DFT results

1. Mo₂Rh₃PdO₁₂ (Cmm2): r²SCAN+U maximum local moment m_max 0.65 Bohr magnetons, magnetic polarization J 0.06 T, absolute spin polarisation at the Fermi level 81 %, magnetic energy difference ΔE = E_other − EFM (lowest-energy other order) -21 meV per magnetic atom
2. CsTl2LaSeS2 (P21/m): r²SCAN+rVV10 mean atomic volume 34.8 Å³ per atom
3. SnZrSe₃ (R3̄): r²SCAN+rVV10, without spin-orbit coupling, averaged at 300 K, over all directions average hole effective mass 0.48 m₀
4. Al₂Fe₂As₂O₉ (Pbam), temperature: 300: Boltzmann equation in r²SCAN+U (remark: without scattering by spins) average lattice thermal conductivity at 300 K from the Boltzmann transport equation with r2SCAN+U 9.16 W/mK, lowest directional κL at 300 K (r²SCAN+U) 6.01 W/mK, r2SCAN+U anisotropy ratio (max/min) of the lattice thermal conductivity at 300 K 2
5. AlGaAuAgTe₄ (I4̄), temperature: 300: r²SCAN+rVV10 lattice thermal conductivity along [001] at 300 K obtained by solving the BTE with r2SCAN force constants 0.40 W/mK
6. Mg₂SeS (I4̄2d), temperature: 300: Boltzmann equation in PET-MAD, on a structure that the potential relaxed and DFT didn't average lattice thermal conductivity at 300 K from the Boltzmann transport equation with a machine-learned potential 15.00 W/mK, κL along the highest-κL direction (BTE, MLIP, 300 K) 15.34 W/mK, smallest eigenvalue of κ_lat (ML potential, phonon BTE, T = 300 K) 14.34 W/mK, MLIP-based Boltzmann-transport lattice thermal conductivity anisotropy (highest/lowest direction) at 300 K 1.07, MLIP-BTE average κ_lat at 300 K with no isotope scattering 15.84 W/mK, MLIP-BTE average phonon linewidth normalized by frequency at 300 K 0.68 %
7. Zn2AuInTe4 (I-4), temperature: 600, bands: hse06, carriers: holes, doping: 19: perturbation theory (r²SCAN) electronic relative permittivity εel provided to AMSET 10.4
8. ZrHfO₄ (I4̄m2), temperature: 300, mass of: Hf, mass: 91.2: Boltzmann equation in r²SCAN, with Hf's mass set to 91.2 orientation-averaged phonon thermal conductivity at 300 K from the Boltzmann transport equation using r²SCAN and a modified mass for one element 12.94 W/mK, largest eigenvalue of κ_lat (r2SCAN, phonon BTE, T = 300 K, one element's mass altered) 15.50 W/mK, lowest directional κL at 300 K (r2SCAN, phonon BTE, mass of one element altered) 7.81 W/mK, κL,max/κL,min at 300 K (r²SCAN, BTE, mass of one element modified) 1.98, mean phonon thermal conductivity of the isotopically pure crystal at 300 K from the Boltzmann transport equation in r2SCAN, with the mass of one element altered 13.01 W/mK, average frequency-normalised phonon broadening at 300 K from Boltzmann transport in r2SCAN with a modified mass for one element 1.94 %
9. Zn₄B₆O₁₃ (I4̄3m), temperature: 300: Boltzmann equation in r²SCAN mean phonon Γ/ω at 300 K (r2SCAN BTE) 0.87 %
10. Mo₂ZrO₈ (C2/c): vdW-DF3-opt2 calculated electronic band gap 2.57 eV
11. PdOsZrHfSb₂ (R3m), (112̄0) slab: GGA-PBEsol surface energy 1.75 J/m2
12. AlGaSb₂ (R3m), (011̄8) slab: r²SCAN+rVV10 surface energy 0.73 J/m2
13. AlGaB₂O₆ (C2/c): r²SCAN mass per unit volume 4.59 g/cc, energy above the lowest-energy combination of other phases 50 meV per atom, cohesive energy Ec 6.19 eV per atom
14. SF₇B (P2₁/m): BSE on r²SCAN linear dichroism in S K-edge XAS 2.10 Mb, E_CBM − E_peak for the first S K-edge XANES peak (BSE) 7.7 eV
15. WMoSe4 (P-6m2), carriers: holes: HSE smallest eigenvalue of the HSE06 hole effective mass tensor 0.38 m₀, maximum effective mass of holes over all directions with the HSE06 hybrid functional 4.78 m₀, HSE06 density-of-states hole mass mdh 0.74 m₀, assured hole DOS mass mdh calculated with the HSE06 hybrid functional 0.70 m₀, HSE06 hole complexity factor 1.6, assured hole Fermi surface complexity factor (HSE06) 1.5
16. TmHO (F4̄3m), temperature: 300, mass of: O, mass: 32.0: Boltzmann equation in r²SCAN, with O's mass set to 32 relative coherence contribution to the lattice thermal conductivity at 300 K (BTE, r2SCAN, one element's mass changed) 0.32 %, r2SCAN BTE 4ph share of heat-carrying phonon scattering at T = 300 K with mass substitution on one element 4.7 %, mean free path above which phonons carry half of the heat at 300 K (Boltzmann transport equation, r²SCAN, altered mass for one element) 162.6 nm, a-axis lattice thermal conductivity κ_lat at 300 K with mass substitution on one element (r2SCAN, phonon BTE) 25.31 W/mK, phonon thermal conductivity along the b axis at T = 300 K from r²SCAN Boltzmann transport calculations with the mass of one atomic species modified 25.31 W/mK, phonon thermal conductivity in the c direction at 300 K from the BTE with r2SCAN force constants and one element assigned a different mass 25.31 W/mK
17. Ga₄PbS₄ (Pa3̄), (110) slab: r²SCAN surface energy 0.55 J/m2
18. VNa₃O₄ (Pmn2₁), temperature: 300: Boltzmann equation in PET-MAD, on a structure that the potential relaxed and DFT didn't average lattice thermal conductivity at 300 K from the Boltzmann transport equation with a machine-learned potential 3.28 W/mK, κL along the highest-κL direction (BTE, MLIP, 300 K) 3.77 W/mK, smallest eigenvalue of κ_lat (ML potential, phonon BTE, T = 300 K) 2.61 W/mK, MLIP-based Boltzmann-transport lattice thermal conductivity anisotropy (highest/lowest direction) at 300 K 1.44, MLIP-BTE average κ_lat at 300 K with no isotope scattering 3.29 W/mK, MLIP-BTE average phonon linewidth normalized by frequency at 300 K 4.18 %
19. Ga₂LiAsTe₂ (I4̄m2): r²SCAN high-frequency dielectric constant ε∞ (r2SCAN) 8.02
20. AuKO₂ (Pmmm), temperature: 300: HSE BTE-predicted c-direction phonon thermal conductivity κph at 300 K in HSE06 26.33 W/mK
21. Ti3O3N2 (Cmcm): TASK calculated direct–fundamental bandgap difference (TASK) 0.09 eV
22. VO₂F (Cc): r²SCAN mean atomic volume 12.1 Å³ per atom
23. Cu₂SrBaAs₂ (P3̄m1), (112̄4) slab: r²SCAN surface energy 0.75 J/m2
24. ReZr₂CN (P4/nmm), (001) slab: GGA-PBEsol surface energy 1.39 J/m2